Relaxed structures from a DFT study of C on As's site at the As core of the 30° Shockley partial in AlAs (F-43m)

They can include metastable forms and reference structures, such as a clean host or a free molecule. Learned potentials proposed many of the starting structures, and made any amorphous part.

The defect in the dipole's cell (Al288As287C, charge -3), relaxed in r2SCAN:
576
Lattice="21.4726 -19.6914 0.9582 20.3661 19.6914 -0.876 0 0 16.0645" pbc="T T T"
As 12.51 9.404 -0.381
Al 14.846 10.219 -0.257
Al 28.811 10.323 -0.308
As 17.206 6.116 -0.211
As 24.2 6.148 -0.177
Al 19.529 6.939 -0.176
Al 26.512 6.982 -0.23
As 19.513 9.401 -0.186
As 26.501 9.441 -0.231
Al 21.837 10.224 -0.179
As 14.874 12.687 -0.229
Al 17.209 13.505 -0.151
Al 24.165 13.506 -0.166
Al 24.26 3.689 -0.122
As 21.843 12.682 -0.14
As 17.27 15.966 -0.06
As 24.202 15.959 -0.085
Al 19.606 16.8 -0.034
Al 26.899 -2.862 0.219
Al 12.606 -3.108 0.298
As 29.341 -6.955 0.381
As 31.691 -3.597 0.369
Al 31.67 -6.085 0.472
Al 10.762 -5.851 0.467
C 10.766 -3.879 0.451
As 8.488 -6.928 0.602
Al 6.164 -2.917 0.737
Al 34.048 -2.817 0.828
As 6.191 -0.446 0.955
Al 3.951 0.417 0.992
As 41.23 -0.426 1.075
Al 38.949 0.414 1.135
As 34.21 -0.371 1.229
As 4.242 2.873 1.22
Al 6.628 3.62 1.303
As 6.662 6.105 1.385
Al 34.54 3.763 1.483
As 34.579 6.212 1.524
Al 9.005 6.909 1.547
As 32.233 3.029 1.637
Al 11.345 10.255 1.604
As 11.437 2.782 1.653
As 13.704 6.119 1.699
Al 29.955 7.032 1.656
As 29.942 9.471 1.676
As 9.634 -0.715 1.758
Al 13.75 3.646 1.77
Al 27.721 3.695 1.827
As 20.71 6.133 1.838
As 27.665 6.154 1.771
Al 16.031 6.94 1.783
Al 23.027 6.955 1.83
As 16.022 9.406 1.763
As 23.004 9.411 1.823
Al 18.35 10.224 1.819
Al 25.323 10.238 1.782
As 25.323 12.686 1.82
As 30.078 -0.426 1.917
As 18.457 2.855 1.879
As 25.419 2.863 1.892
Al 20.769 3.674 1.895
As 18.366 12.685 1.858
Al 20.693 13.507 1.877
Al 23.07 16.799 1.94
As 16.324 -0.43 2.046
As 23.253 -0.421 2.041
Al 11.801 0.341 1.981
Al 18.608 0.397 2.025
Al 25.556 0.406 2.004
As 20.742 15.966 1.963
Al 9.818 -3.191 2.074
As 18.746 -16.814 2.213
Al 21.066 -15.986 2.178
Al 21.131 -6.149 2.249
As 14.075 -3.723 2.223
As 21.07 -3.692 2.179
Al 16.37 -2.887 2.16
Al 23.385 -2.877 2.181
As 21.138 -13.524 2.251
Al 16.524 -12.681 2.312
Al 23.465 -12.708 2.262
As 16.527 -10.229 2.338
As 23.489 -10.245 2.284
Al 18.84 -9.417 2.289
Al 25.82 -9.439 2.331
As 18.818 -6.962 2.27
As 25.81 -6.974 2.296
Al 14.166 -6.161 2.343
As 28.094 -3.69 2.268
Al 30.418 -2.829 2.305
Al 32.21 0.676 2.303
Al 11.886 -9.398 2.424
As 11.861 -6.964 2.401
Al 28.138 -6.151 2.364
As 30.496 -10.292 2.463
As 32.839 -6.951 2.511
Al 7.271 -6.165 2.603
Al 35.184 -6.162 2.728
As 7.396 -3.735 2.652
As 35.239 -3.698 2.818
Al 37.596 -2.887 2.918
Al 7.603 0.272 2.911
As 2.781 -0.427 2.966
Al 0.516 0.419 3.029
As 37.807 -0.43 3.13
Al 35.509 0.377 3.226
As 7.847 2.751 3.293
As 35.657 2.86 3.45
Al 33.421 7.048 3.542
Al 10.204 3.558 3.609
As 10.185 6.059 3.58
As 12.515 9.411 3.635
Al 31.141 3.844 3.676
As 31.099 6.276 3.665
Al 12.509 6.927 3.684
Al 28.784 10.273 3.7
As 14.958 2.853 3.817
As 28.886 2.869 3.824
As 17.218 6.135 3.806
As 24.191 6.139 3.838
Al 19.54 6.95 3.84
Al 26.503 6.971 3.783
As 19.523 9.411 3.828
As 26.476 9.422 3.783
Al 14.849 10.229 3.76
Al 21.846 10.233 3.835
As 14.872 12.699 3.79
Al 24.181 13.518 3.837
As 21.941 2.857 3.915
Al 17.272 3.673 3.87
Al 24.248 3.681 3.892
As 21.857 12.69 3.872
Al 17.209 13.511 3.87
As 24.251 15.972 3.9
As 26.689 -0.419 4.043
Al 15.14 0.393 4.026
Al 22.069 0.399 4.033
Al 28.991 0.39 3.962
As 17.267 15.972 3.968
Al 19.606 16.803 3.99
As 12.874 -0.449 4.074
As 19.768 -0.418 4.053
As 22.214 -16.81 4.176
Al 17.595 -15.991 4.237
Al 24.558 -15.992 4.188
As 17.557 -3.687 4.189
As 24.571 -3.697 4.21
Al 19.87 -2.875 4.166
Al 26.892 -2.868 4.244
As 17.665 -13.527 4.305
As 24.627 -13.526 4.268
Al 19.982 -12.706 4.268
Al 26.973 -12.737 4.337
As 26.999 -10.261 4.348
As 20 -10.244 4.293
Al 22.32 -9.428 4.29
As 15.339 -6.962 4.346
As 22.305 -6.968 4.265
Al 24.628 -6.156 4.289
Al 17.641 -6.141 4.274
As 10.696 -3.765 4.343
Al 12.967 -2.915 4.253
As 13.042 -10.194 4.437
Al 15.361 -9.408 4.354
Al 29.333 -9.438 4.448
As 29.344 -6.954 4.396
Al 10.75 -6.185 4.447
As 31.704 -3.59 4.382
Al 31.674 -6.083 4.486
As 8.419 -6.984 4.601
Al 6.224 -2.884 4.688
Al 34.084 -2.85 4.833
As 6.248 -0.422 4.867
Al 3.987 0.411 4.95
Al 32.276 0.677 4.892
As 41.216 -0.422 5.117
Al 38.921 0.411 5.18
As 4.258 2.868 5.22
As 34.411 -0.44 5.268
Al 6.646 3.613 5.29
As 6.669 6.102 5.383
Al 34.56 3.773 5.477
As 34.584 6.223 5.526
Al 9.01 6.911 5.557
Al 11.347 10.257 5.62
As 9.461 -0.546 5.728
As 11.438 2.804 5.681
As 32.274 3.008 5.655
As 13.707 6.131 5.719
Al 29.949 7.043 5.691
As 29.936 9.482 5.703
Al 13.748 3.661 5.794
Al 27.711 3.699 5.817
As 27.66 6.159 5.785
Al 16.035 6.948 5.8
Al 23.027 6.955 5.847
As 16.028 9.413 5.778
As 23.002 9.411 5.84
Al 18.357 10.229 5.834
Al 25.319 10.237 5.801
As 25.318 12.688 5.835
As 18.456 2.861 5.901
As 25.41 2.864 5.904
Al 20.77 3.675 5.915
As 20.711 6.135 5.856
As 18.38 12.691 5.871
Al 20.709 13.514 5.89
Al 23.117 16.807 5.939
As 30.272 -0.36 5.96
Al 11.642 0.347 6.047
Al 18.585 0.403 6.046
Al 25.523 0.405 6.029
As 20.778 15.974 5.97
As 16.285 -0.413 6.075
As 23.228 -0.424 6.057
As 18.74 -16.816 6.231
Al 21.064 -15.989 6.195
As 21.057 -3.692 6.188
Al 16.402 -2.87 6.206
Al 23.375 -2.879 6.194
As 21.138 -13.526 6.269
Al 16.528 -12.677 6.326
Al 23.467 -12.708 6.278
As 23.492 -10.244 6.3
Al 18.839 -9.414 6.303
Al 25.824 -9.433 6.342
As 18.815 -6.959 6.282
As 25.82 -6.966 6.31
Al 21.128 -6.148 6.265
As 14.108 -3.688 6.297
As 28.119 -3.669 6.282
Al 30.448 -2.793 6.317
As 16.527 -10.226 6.351
Al 14.167 -6.139 6.355
Al 28.15 -6.137 6.379
Al 9.559 -2.863 6.377
As 30.498 -10.291 6.478
Al 11.885 -9.394 6.473
As 11.859 -6.949 6.491
As 32.838 -6.949 6.528
Al 7.267 -6.175 6.628
As 7.282 -3.74 6.694
Al 35.182 -6.16 6.755
As 35.23 -3.696 6.86
Al 37.586 -2.878 6.945
Al 7.557 0.36 6.877
As 2.869 -0.419 6.974
Al 0.58 0.412 7.038
As 37.757 -0.417 7.183
Al 35.46 0.445 7.309
As 7.814 2.814 7.322
As 35.655 2.907 7.475
Al 10.186 3.578 7.621
As 10.182 6.074 7.6
Al 33.423 7.023 7.557
Al 31.116 3.774 7.668
As 31.108 6.223 7.671
Al 12.509 6.932 7.705
As 12.517 9.415 7.653
Al 28.781 10.285 7.724
As 14.947 2.856 7.839
As 28.85 2.89 7.83
As 17.214 6.136 7.824
Al 26.503 6.97 7.802
As 19.522 9.413 7.846
As 26.477 9.425 7.802
Al 14.853 10.228 7.777
As 14.883 12.694 7.805
Al 29.022 0.439 7.912
As 21.946 2.859 7.935
Al 17.265 3.673 7.891
Al 24.254 3.683 7.911
As 24.191 6.141 7.856
Al 19.538 6.951 7.858
Al 21.845 10.235 7.853
As 21.86 12.694 7.891
Al 17.219 13.511 7.882
Al 24.186 13.521 7.862
As 24.236 15.978 7.94
As 26.722 -0.411 8.028
As 17.291 15.971 7.973
Al 19.635 16.802 7.999
As 12.782 -0.421 8.13
As 19.765 -0.418 8.064
Al 15.079 0.397 8.065
Al 22.065 0.401 8.052
As 22.229 -16.814 8.185
Al 24.571 -15.997 8.191
As 17.579 -3.689 8.221
As 24.572 -3.693 8.221
Al 19.884 -2.875 8.19
Al 17.604 -15.983 8.259
As 17.667 -13.521 8.322
As 24.633 -13.531 8.28
Al 19.984 -12.702 8.284
Al 26.977 -12.734 8.338
As 20.001 -10.241 8.307
Al 22.322 -9.426 8.304
As 22.307 -6.965 8.279
Al 24.631 -6.153 8.302
Al 17.643 -6.144 8.29
Al 12.927 -2.871 8.304
Al 26.897 -2.863 8.251
As 26.999 -10.259 8.358
Al 15.361 -9.411 8.368
As 15.336 -6.961 8.354
As 29.342 -6.955 8.412
As 31.692 -3.597 8.401
As 13.048 -10.22 8.46
Al 29.334 -9.438 8.462
Al 10.694 -6.089 8.504
Al 31.672 -6.085 8.504
As 10.621 -3.633 8.502
As 8.403 -6.967 8.634
Al 6.2 -2.881 8.752
Al 34.049 -2.817 8.861
As 6.364 -0.422 8.897
Al 4.073 0.408 8.983
As 41.261 -0.425 9.115
Al 38.971 0.412 9.172
As 4.257 2.873 9.239
As 34.207 -0.371 9.263
Al 6.619 3.669 9.307
As 6.661 6.142 9.402
Al 34.539 3.768 9.514
As 34.577 6.219 9.553
Al 9.009 6.921 9.578
Al 11.349 10.26 9.639
As 11.405 2.788 9.697
As 32.232 3.031 9.669
As 13.699 6.119 9.739
Al 29.954 7.033 9.691
As 29.937 9.474 9.711
Al 13.726 3.643 9.816
As 27.664 6.154 9.803
Al 16.027 6.942 9.819
As 16.024 9.409 9.797
Al 25.319 10.24 9.821
As 30.077 -0.426 9.948
As 18.454 2.859 9.917
As 25.418 2.862 9.924
Al 20.767 3.675 9.931
Al 27.72 3.694 9.859
As 20.709 6.135 9.873
Al 23.026 6.956 9.865
As 23.002 9.413 9.858
Al 18.354 10.228 9.853
As 18.377 12.691 9.891
As 25.32 12.691 9.861
Al 20.708 13.515 9.91
Al 25.555 0.405 10.032
As 20.778 15.975 10
Al 23.117 16.809 9.983
As 16.29 -0.42 10.075
As 23.252 -0.423 10.064
Al 18.584 0.4 10.053
As 18.756 -16.815 10.244
Al 21.078 -15.991 10.207
As 21.064 -3.692 10.212
Al 16.397 -2.876 10.225
Al 23.381 -2.878 10.212
Al 11.596 0.341 10.166
As 21.144 -13.528 10.281
Al 16.523 -12.68 10.343
Al 23.472 -12.712 10.29
As 23.492 -10.248 10.314
Al 18.839 -9.416 10.319
As 18.818 -6.961 10.297
As 25.812 -6.976 10.326
Al 21.131 -6.149 10.28
As 14.103 -3.697 10.309
As 28.094 -3.69 10.299
Al 30.417 -2.829 10.336
Al 32.207 0.678 10.335
As 16.526 -10.229 10.366
Al 25.823 -9.441 10.357
Al 28.139 -6.151 10.395
Al 14.166 -6.144 10.367
As 30.499 -10.282 10.496
Al 11.884 -9.395 10.478
As 11.856 -6.949 10.486
As 32.842 -6.947 10.544
Al 7.27 -6.168 10.677
As 7.286 -3.729 10.749
Al 9.578 -2.851 10.679
Al 35.187 -6.159 10.76
As 35.245 -3.696 10.849
Al 37.604 -2.886 10.946
As 2.884 -0.414 10.986
Al 7.498 0.394 10.966
Al 0.586 0.411 11.053
As 37.81 -0.43 11.157
As 9.655 -0.519 11.277
Al 35.512 0.378 11.254
As 7.77 2.85 11.329
As 35.661 2.861 11.477
Al 10.156 3.559 11.639
As 10.174 6.062 11.62
Al 33.42 7.048 11.577
Al 31.14 3.844 11.709
As 31.099 6.276 11.698
Al 12.5 6.921 11.723
As 12.513 9.408 11.671
Al 28.783 10.27 11.741
As 17.212 6.13 11.84
Al 26.503 6.97 11.816
As 26.475 9.421 11.818
Al 14.846 10.227 11.794
As 14.873 12.697 11.822
As 14.946 2.836 11.854
As 21.943 2.855 11.948
As 28.886 2.869 11.856
Al 17.26 3.667 11.907
Al 24.249 3.68 11.924
As 24.192 6.138 11.871
Al 19.535 6.948 11.875
As 19.52 9.409 11.863
Al 21.844 10.232 11.871
As 21.857 12.691 11.909
Al 17.21 13.51 11.9
Al 24.182 13.52 11.886
Al 28.99 0.39 11.993
As 17.271 15.972 11.997
As 24.254 15.977 11.979
Al 19.612 16.804 12.016
As 19.777 -0.421 12.066
As 26.688 -0.419 12.073
Al 15.15 0.376 12.101
Al 22.075 0.397 12.056
As 22.228 -16.815 12.206
Al 24.568 -15.998 12.214
As 17.562 -3.692 12.248
As 24.571 -3.699 12.24
Al 19.873 -2.878 12.208
As 12.885 -0.46 12.174
Al 17.6 -15.992 12.266
As 17.667 -13.528 12.333
As 24.632 -13.53 12.298
Al 19.985 -12.707 12.297
As 20.002 -10.245 12.321
Al 22.323 -9.43 12.319
As 22.306 -6.97 12.295
Al 24.629 -6.159 12.32
Al 17.643 -6.145 12.303
Al 26.892 -2.868 12.275
Al 26.973 -12.726 12.366
As 26.998 -10.252 12.38
Al 15.362 -9.409 12.382
As 15.341 -6.964 12.363
As 29.345 -6.951 12.428
As 31.704 -3.589 12.412
Al 12.961 -2.92 12.36
As 13.043 -10.196 12.481
Al 29.334 -9.433 12.481
Al 31.675 -6.081 12.518
Al 10.748 -6.183 12.562
As 8.417 -6.986 12.663
As 10.691 -3.764 12.668
Al 6.229 -2.883 12.815
Al 34.084 -2.849 12.862
Al 32.274 0.677 12.923
As 6.289 -0.417 12.958
Al 4.017 0.41 13.036
As 41.232 -0.421 13.125
Al 38.932 0.411 13.198
As 34.409 -0.439 13.295
As 4.244 2.874 13.267
Al 6.608 3.662 13.338
As 6.657 6.135 13.43
Al 34.562 3.769 13.506
As 34.587 6.216 13.555
Al 9.005 6.917 13.594
As 11.38 2.733 13.708
As 32.275 3.008 13.687
Al 29.95 7.042 13.726
As 29.941 9.479 13.738
Al 11.345 10.258 13.653
Al 13.711 3.605 13.828
Al 27.712 3.699 13.849
As 13.687 6.089 13.753
As 27.661 6.158 13.818
Al 16.016 6.925 13.833
As 16.016 9.395 13.811
Al 25.319 10.23 13.84
As 18.459 2.853 13.93
As 25.412 2.864 13.936
Al 20.771 3.673 13.947
As 20.71 6.131 13.888
Al 23.027 6.952 13.88
As 23 9.407 13.875
Al 18.346 10.218 13.868
As 18.369 12.68 13.904
As 25.311 12.676 13.879
Al 20.696 13.507 13.924
As 30.27 -0.36 13.993
As 20.753 15.967 14.008
Al 23.084 16.802 13.991
As 16.357 -0.441 14.094
As 23.231 -0.425 14.085
Al 18.629 0.396 14.073
Al 25.525 0.405 14.06
Al 21.07 -15.991 14.224
As 21.066 -3.694 14.223
Al 23.381 -2.88 14.227
Al 11.589 0.275 14.164
As 18.745 -16.816 14.261
As 21.14 -13.527 14.298
Al 23.469 -12.71 14.308
As 23.493 -10.245 14.332
Al 18.841 -9.417 14.332
As 18.816 -6.963 14.312
As 25.819 -6.967 14.345
Al 21.129 -6.151 14.295
As 28.119 -3.668 14.313
Al 16.372 -2.896 14.266
Al 30.448 -2.793 14.349
Al 16.53 -12.678 14.355
As 16.529 -10.228 14.379
Al 25.824 -9.435 14.379
Al 14.169 -6.157 14.378
Al 28.149 -6.136 14.412
As 14.075 -3.72 14.393
As 30.496 -10.286 14.513
Al 11.888 -9.396 14.524
As 11.872 -6.964 14.571
As 32.837 -6.949 14.56
Al 7.259 -6.19 14.704
Al 35.18 -6.16 14.785
As 7.338 -3.76 14.796
As 35.227 -3.696 14.889
Al 9.757 -3.186 14.96
Al 37.582 -2.878 14.971
As 2.829 -0.422 15.012
Al 7.375 0.356 15.044
Al 0.551 0.416 15.066
As 37.757 -0.416 15.201
As 9.547 -0.704 15.27
Al 35.46 0.443 15.334
As 7.783 2.806 15.349
As 35.655 2.904 15.506
As 10.172 6.054 15.632
Al 33.428 7.007 15.589
Al 10.172 3.553 15.653
Al 31.117 3.771 15.7
As 31.11 6.218 15.703
Al 12.501 6.918 15.733
Al 29.021 0.438 15.945
As 14.938 2.8 15.862
As 28.85 2.888 15.863
Al 17.253 3.648 15.916
As 21.952 2.86 15.965
As 12.918 -0.589 16.098
As 19.788 -0.42 16.101
As 26.72 -0.411 16.062
Al 15.15 0.329 16.072
Al 22.081 0.402 16.086
As 22.218 -16.812 16.224
Al 24.559 -15.993 16.238
Al 19.891 -2.877 16.222
Al 17.603 -15.982 16.288
As 24.627 -13.528 16.318
Al 19.984 -12.702 16.314
As 20 -10.241 16.339
Al 22.322 -9.427 16.336
As 22.306 -6.966 16.312
Al 17.643 -6.155 16.323
Al 24.63 -6.153 16.336
As 17.592 -3.702 16.254
As 24.576 -3.692 16.255
As 17.666 -13.519 16.353
Al 26.972 -12.735 16.393
As 26.997 -10.26 16.401
Al 15.366 -9.416 16.4
As 15.341 -6.972 16.387
As 13.06 -10.244 16.491
Al 29.331 -9.437 16.498
